Fe2CoPd3 (Cmmm, No. 65) was studied in r2SCAN, where its resistivity–mean free path product along the worst axis equals 13.2 ×10⁻¹⁶ Ω m² and its spin polarization P of the electric current equals 67 %.

Within r2SCAN, MnIr2Te6 (C2/m, No. 12) is found to have a Fermi-level density of states g(EF) in the presence of SOC of 0.39 per eV per atom.

ScInAl (P-6m2, No. 187) was studied in r2SCAN, where its ΔEf equals -0.41 eV/atom.

CsTlIBr (R3m, No. 160) was studied in r2SCAN + SOC, where its hole-band spin splitting equals 84 meV, its coefficient α of the SOC-induced valence-band spin splitting equals 0.48 eV Å and its conduction-band spin splitting Δc equals 0.00 meV.